GGA-PBEsol predicts that CoAg in P-6m2 (on the lattice of CoCu) has a density of states within about 0.2 eV of the Fermi energy of 1.078 states/eV per atom, a mean Fermi speed of 3.027 10⁵ m/s, a spin polarization ratio near the Fermi energy of -73.12 % and a largest on-site spin moment of 1.544 μB. r2SCAN+rVV10 gives hexagonal AlBAs<sub>2</sub> in P-6m2 a density of states within about 0.2 eV of the Fermi energy of 0.054 states/eV per atom. r²SCAN predicts that HCoSe2 in Cmcm, No. 63 (at p = 10 GPa) has a density of states within about 0.2 eV of the Fermi energy of 0.326 states/eV per atom. r2SCAN+SOC predicts that HgCuAs in P4/nmm (at 1.5 GPa) has a density of states within about 0.2 eV of the Fermi energy of 0.312 states/eV per atom. GGA-PBE gives Nb2MoCN2 in P3m1 a density of states within about 0.2 eV of the Fermi energy of 0.235 states/eV per atom. GGA-PBE gives tetragonal TaWC<sub>2</sub> in P4/mmm (biaxially strained by +3.6% in the (100) plane) a density of states within about 0.2 eV of the Fermi energy of 0.456 states/eV per atom, a mean Fermi speed of 7.318 10⁵ m/s and an average in-plane stress (σ<sub>xx</sub> + σ<sub>yy</sub>)/2 (tensile > 0) of 20.95 GPa. GGA-PBEsol gives tetragonal Zr<sub>2</sub>CP in P4/mmm a density of states within about 0.2 eV of the Fermi energy of 0.323 states/eV per atom, a mean Fermi speed of 7.063 10⁵ m/s, an isotropic shear modulus μ (Hill approximation) of 119.4 GPa, a polycrystalline Young's modulus (Hill) of 293.1 GPa, an elastic constant C<sub>11</sub> of 330.4 GPa and an elastic constant C<sub>12</sub> of 144.4 GPa. GGA-PBEsol gives tetragonal MnFePtNi<sub>5</sub> in P4/mmm (biaxially strained by -3% in the (100) plane) a density of states within about 0.2 eV of the Fermi energy of 0.856 states/eV per atom, a spin polarization ratio near the Fermi energy of -26.97 %, a largest on-site spin moment of 3.206 μB, a strain energy of 20.96 meV atom⁻¹ and an average in-plane stress (σ<sub>xx</sub> + σ<sub>yy</sub>)/2 (tensile > 0) of -10.15 GPa. optB86b-vdW predicts that YRe2SiC in Cmcm (at 2 GPa) has a density of states within about 0.2 eV of the Fermi energy of 0.444 states/eV per atom. MS2 predicts that ZrWTaC3 in P3m1, No. 156 (lattice parameters set to TiWTaC3 values) has a density of states within about 0.2 eV of the Fermi energy of 0.305 states/eV per atom. GGA-PBE gives rhombohedral BiRuO<sub>3</sub> in R3c (biaxially strained by +1.5% in the (0001) plane) a density of states within about 0.2 eV of the Fermi energy of 0.695 states/eV per atom, a strain energy of 5.249 meV atom⁻¹ and an average in-plane stress (σ<sub>xx</sub> + σ<sub>yy</sub>)/2 (tensile > 0) of 4.738 GPa. GGA-PBEsol predicts that cubic Co<sub>2</sub>FeSn in Fm-3m (at the lattice parameters of Os<sub>2</sub>FeSn) (remark: doubtful: the average over energy may be far from the value at the Fermi level itself, and can even change the other way) has a density of states within about 0.2 eV of the Fermi energy of 0.569 states/eV per atom, a mean Fermi speed of 3.422 10⁵ m/s and a spin polarization ratio near the Fermi energy of -37.78 %. GGA-PBE gives rhombohedral LaBi<sub>2</sub>TiO<sub>6</sub> in R3 a density of states within about 0.2 eV of the Fermi energy of 0.220 states/eV per atom. PBE+SOC gives WC-type TaAs a density of states within about 0.2 eV of the Fermi energy of 0.126 states/eV per atom. GGA-PBEsol predicts that orthorhombic Pd<sub>5</sub>CoSi<sub>2</sub>Ge in Amm2 (-2% uniaxial strain parallel to [100]) has a density of states within about 0.2 eV of the Fermi energy of 0.455 states/eV per atom, a strain energy of 1.164 meV atom⁻¹ and a uniaxial normal stress (compression negative) of -1.161 GPa. GGA-PBEsol predicts that cubic NaIn<sub>3</sub> in Pm-3m (remark: doubtful) has a density of states within about 0.2 eV of the Fermi energy of 0.499 states/eV per atom and a mean Fermi speed of 10.06 10⁵ m/s. GGA-PBE predicts that rhombohedral Pb<sub>2</sub>ZrRuO<sub>6</sub> in R3m has a density of states within about 0.2 eV of the Fermi energy of 0.296 states/eV per atom and a spin polarization ratio near the Fermi energy of -96.62 %. PW91 gives BaC2 in P6/mmm a density of states within about 0.2 eV of the Fermi energy of 0.269 states/eV per atom and a mean Fermi speed of 7.796 10⁵ m/s. TPSS gives TaNbAsP in Imm2 (-3% biaxial strain in the (001) plane) a density of states within about 0.2 eV of the Fermi energy of 0.143 states/eV per atom. GGA-PBE predicts that tetragonal TaNiGa<sub>2</sub> in I4/mmm has a density of states within about 0.2 eV of the Fermi energy of 1.152 states/eV per atom and a mean Fermi speed of 2.273 10⁵ m/s. MS2 predicts that orthorhombic TiTaO<sub>4</sub> in Cmmm has a density of states within about 0.2 eV of the Fermi energy of 0.447 states/eV per atom, a spin polarization ratio near the Fermi energy of 63.92 % and a largest on-site spin moment of 0.474 μB. rSCAN gives WC-type NbN a density of states within about 0.2 eV of the Fermi energy of 0.080 states/eV per atom. GGA-PBEsol gives LiLu2Pt in Fm-3m (+1.6% uniaxial strain along [001]) a density of states within about 0.2 eV of the Fermi energy of 0.706 states/eV per atom, a mean Fermi speed of 3.159 10⁵ m/s, a strain energy of 1.425 meV atom⁻¹ and a uniaxial normal stress (compression negative) of 1.575 GPa. GGA-PBEsol gives hexagonal CsCuI<sub>3</sub> in P6<sub>3</sub>/mmc (remark: doubtful) a density of states within about 0.2 eV of the Fermi energy of 0.714 states/eV per atom.